Simulation summary

* gaseous Fe(C2Me2)(CO)3, name: (2-butyne)tricarbonyliron: G0W0@ωB97X-D3(BJ)//ωB97X-D3(BJ) (remark: not checked against measurements) E_B of occupied level 13 (numbered from the HOMO, degenerate levels grouped) 16.3 eV, E_B of occupied level 14 (numbered from the HOMO, degenerate levels grouped) 16.4 eV, E_B of occupied level 15 (numbered from the HOMO, degenerate levels grouped) 18.6 eV, E_B of occupied level 16 (numbered from the HOMO, degenerate levels grouped) 19.1 eV, E_B of occupied level 17 (numbered from the HOMO, degenerate levels grouped) 21.8 eV, E_B of occupied level 18 (numbered from the HOMO, degenerate levels grouped) 23.7 eV
* TiSi (Pnma), diffusion of interstitial I, at rest I takes a site of Si and pushes that atom out, at the highest saddle for diffusion along [100], I next to 6 Ti and 3 Si, host Si/Ti displaced off the lattice sites: DFT-r2SCAN (remark: rough, from a coarse k-mesh) defect relaxation volume 38.4 Å^3
* interstitial O in non-crystalline Ga-Zn oxide of metal ratio Ga:Zn = 2:1, mean over sites: DD-PBE0 + transition-state theory with r²SCAN prefactors (remark: a learned potential made the glass; not checked against measurements; a lower hop is often missed) log10 of the excess O²⁻ hopping rate in s⁻¹ over the lowest barrier, charge state -2, at 100 °C -0.3, log10 of the excess O²⁻ hopping rate in s⁻¹ over the lowest barrier, charge state -2, at 250 °C 3.6, log10 of the excess O²⁻ hopping rate in s⁻¹ over the lowest barrier, charge state -2, at 400 °C 5.7
* γ-InSe (R3m) with Zn on 6.25% of the In sites (1.1×10²¹ cm⁻³), bulk layered crystal, periodic array of neutral dopants, site beside 3 Se and 1 In (in its layer's lower half, along z), at the undoped r2SCAN+rVV10 lattice, site symmetry 3m, no spin-orbit coupling: r²SCAN on r²SCAN+rVV10 geometries (remark: the same calculation in HSE06 missed its lab check; another form is close in energy, and other methods may prefer it) Drude optical mass parallel to c for the rigid valence bands of the undoped host with the same number of holes 0.333 m_e, optical mass for E ⊥ c in the rigid-band model of the undoped crystal at matched hole density 1.35 m_e
* pristine Ru(0001) slab, band of the bend of CH bonded to two C and Ru (mixed with the C-C stretch of CH bonded to two C and Ru; the 4th highest in wavenumber of 6 such; 2 modes per cell) at the reacting site after the step RuCp2 → C10H9Ru* + H* (RuCp2 dissociates at a C-H bond of a ring), 1.0 nm² cell: r²SCAN+rVV10 (remark: the product may have lower forms) relative weight of the specified vibration in the band 54 %
* V2AlC (P6_3/mmc), Sn_{Al} defect: DFT-r2SCAN (remark: not checked against measurements) heat of solution of tin (references: bulk Sn and bulk Al) 0.60 eV
* monoclinic HfO2 (P2_1/c), (V_{O} + Ba_{Hf}) complex, charge -3, spin 1/2, on the O site with 3 Hf at a mean 2.08 Å, about C1 symmetry, nucleus: Hf with 6 O at 2.02 to 2.32 Å, 3.25 Å from the atom with the most spin: DFT-HSE06 ∫(ρ↑ − ρ↓) dV over the atom's Voronoi cell 0.037 electrons, site-projected net spin of p character (PAW sphere) 0.002 electrons, d-orbital spin population in the atom's PAW sphere 0.008 electrons
* the reaction C2H5* → C2H4* + H* on Si/Ti-terminated C54-TiSi2(131) (axes a < b < c): rev-vdW-DF2 (remark: this method missed its lab check) forward barrier E_a,fwd, referenced to the adsorbed reactant 0.63 eV
* W(CO)6 on fluorinated cubic bixbyite Y2O3(111) with F_br at 3.1 nm⁻², coverage 0.52 per nm², intact: ωB97M-V//r²SCAN+rVV10 (remark: not checked against measurements) energy of adsorption, negative when adsorption is favorable -1.19 eV
* (101) surface of α-cristobalite SiO2 with a single-silanol density of 4.9 nm⁻², Sb atom (in C2H6NSb; bonded to N, and to O of the surface) of the adsorbed product of the step O-Sb(NMe2)2* + H → O-Sb(NMe2)* + HNMe2 (earlier: Sb(NMe2)3 binds at O-H and loses NMe2 as HNMe2), coverage 0.61 per nm²: PBEsol ΔSCF on r²SCAN+rVV10 geometries (remark: not checked against measurements; the product may have lower forms; less sure, as electrons probably drifted into a level that the hole pulls down; about the mean of a spin-split line) core-level Sb 3d5/2 binding-energy shift (relative to Sb bonded to 3 N in gaseous Sb(NMe2)3) 0.36 eV
* the reaction Ru(chd)(CO)3* → Ru(cyclo[CH2CHCHCHCHCH])(CO)3* + H* on Al-terminated RuAl(100) precovered with 1.9 CH3CH(CH2)CH3 per nm², 1.61 nm² cell, chd: 1,3-cyclohexadiene: harmonic transition-state theory on r²SCAN+rVV10//rev-vdW-DF2 (remark: the same calculation in rev-vdW-DF2 missed its lab check on clean surfaces' barriers; any barrier to entering the layer is left out; may be too fast, as any rise to the separated fragments isn't counted) log10 of the reactive uptake coefficient at 300 °C, excluding site blocking by the layer -2.4
* amorphous indium-zinc oxide (2:1 In:Zn), Zn atom (bonded to 4 O; 2.28 Å from the defect) at an O vacancy with one H 2.7 Å away (charge -1; as H on metal; the missing O was bonded to 3 In and 1 Zn; the metals nearest to the vacant site are In at 1.5 Å, In at 2.1 Å, Zn at 2.2 Å, In at 2.4 Å and In at 3.7 Å): LAK on r²SCAN geometries (remark: such values missed their lab check; a learned potential made the glass; it may ionize in a larger cell; metals trap two of the electrons, and in HSE06 such forms are almost never as stable as charge +1; the sign means little, as η is near 1) nuclear quadrupole coupling constant C_Q of ⁶⁷Zn 14.0 MHz